{"compound": "PbCdTe2", "space_group": "P3m1, #156", "method": "WC", "computed E_g^dir [eV]": 1.340}
{"compound": "2H-Si0.5Ge0.5", "method": "DFT-HSE06", "computed E_g^dir [eV]": 1.146}
{"compound": "ScSbTe3", "system": "two-dimensional (2D) nanosheet", "method": "DFT-PBEsol", "remark": "doubtful", "ionization energy [eV]": 4.49}
{"compound": "Al3NAs2", "space_group": "I-4m2", "method": "PET-OMat-S (machine-learned potential)", "second-order elastic constant C44 [GPa]": 68.08, "Poisson's ratio ν_H in the Hill approximation": 0.250, "Vickers hardness predicted by an empirical model [GPa]": 8.193, "v_L (polycrystal) [km s⁻¹]": 6.611, "polycrystalline transverse sound velocity [km s⁻¹]": 3.814, "Θ_D (elastic) [K]": 479.6}
{"compound": "WMo", "space_group": "Cmmm", "system": "+2.4% biaxial strain in the (100) plane", "method": "DFT (LDA)", "density of states within about 0.2 eV of the Fermi energy [states/eV per atom]": 0.564, "average electron speed at the Fermi level [10⁵ m/s]": 7.542, "strain energy per atom [meV/atom]": 29.25, "average in-plane stress (tensile positive) [GPa]": 12.99}
{"compound": "PbNbO3", "space_group": "Pm-3m, #221", "method": "DFT-PBE", "density of states within about 0.2 eV of the Fermi energy [states/eV per atom]": 0.407}
{"compound": "Cs2CdPbI6", "space_group": "Fm-3m, #225", "method": "DFT-PBEsol", "hole effective mass (harmonic mean over directions) [m_e]": 0.473, "Hill shear modulus [GPa]": 7.80, "Hill-averaged Young's modulus [GPa]": 20.72, "second-order elastic constant C11 [GPa]": 38.46, "second-order elastic constant C12 [GPa]": 10.81}
{"compound": "HfMoCN", "space_group": "P3m1, #156", "system": "-3% biaxial strain in the (0001) plane", "method": "DFT-PBEsol", "density of states within about 0.2 eV of the Fermi energy [states/eV per atom]": 0.347, "average electron speed at the Fermi level [10⁵ m/s]": 3.703, "strain energy per atom [meV/atom]": 45.99, "average in-plane stress (tensile positive) [GPa]": -23.04}
{"compound": "HfFe2", "space_group": "Fd-3m, #227", "method": "DFT-PBEsol", "cell volume per atom [Å³/atom]": 13.5}
{"compound": "YSc2N3", "space_group": "C2/c, #15", "method": "DFT-PBEsol", "computed band gap E_g [eV]": 0.00}
{"compound": "SnSi2CGe2", "space_group": "Imm2", "method": "PET-OMat-S (machine-learned potential)", "cell volume per atom [Å³/atom]": 19.7}
{"compound": "Hf5Nb3C8", "space_group": "P4/mmm", "system": "+1.5% biaxial strain in the (100) plane", "method": "PET-MAD-S 1.6 (machine-learned potential)", "strain energy per atom [meV/atom]": 8.587, "average in-plane stress (tensile positive) [GPa]": 7.485}
{"compound": "Ti3AlC2", "space_group": "P63/mmc, #194", "system": "+2% uniaxial strain along [11-20]", "method": "DFT-PBE", "density of states within about 0.4 eV of the Fermi energy [states/eV per atom]": 0.325, "strain energy per atom [meV/atom]": 4.928, "stress along the uniaxial loading direction (positive for tension) [GPa]": 6.160}
{"compound": "Ti5C2N3", "space_group": "C2/m, #12", "method": "DFT-r2SCAN", "unit cell dimension a [Å]": 9.567, "b-axis lattice constant [Å]": 4.267, "unit cell dimension c [Å]": 6.761, "theoretical density [g/cm^3]": 5.191, "average nearest-neighbor distance ⟨d_NN⟩ [Å]": 2.117, "β angle of the conventional unit cell [degrees]": 134.9}
{"compound": "ScAl3O6", "space_group": "R3, #146", "method": "DFT (LDA)", "computed E_g^dir [eV]": 5.050}
{"compound": "Sc5YN6", "space_group": "P2/m, #10", "method": "SevenNet-l3i5+D3(BJ) (machine-learned potential)", "Hill shear modulus [GPa]": 138.3, "Hill-averaged Young's modulus [GPa]": 336.5}